{"compound": "the reaction Ru(dmbd)(CO)* → Ru(CO)* + dmbd* on Al/Ru-terminated RuAl(110)", "system": "dmbd: 2,3-dimethylbutadiene", "method": "rev-vdW-DF2", "remark": "close to its periodic image, so may depend on the cell's size", "Ru-C bond length in the transition state (breaking bond) [Å]": 2.57, "abs(ν_imag) at the TS, rigid slab [cm^-1]": 58, "net Bader charge of the adsorbate at the transition state [e]": -0.91, "zero-point vibrational energy correction to the forward reaction barrier [eV]": 0.00}
{"compound": "reaction Ru(CH3)Cp(CO)2* → RuCp(CO)2* + CH3* on Ru(0001) precovered with 10.1 H per nm²", "system": "in-plane cell area 1.59 nm²", "method": "rev-vdW-DF2", "remark": "the search may have missed a lower arrangement of the layer", "Ru-C bond length in the transition state (breaking bond) [Å]": 2.49, "abs(ν_imag) at the TS, rigid slab [cm^-1]": 358, "net Bader charge of the adsorbate at the transition state [e]": -0.76, "zero-point vibrational energy correction to the forward reaction barrier [eV]": -0.12}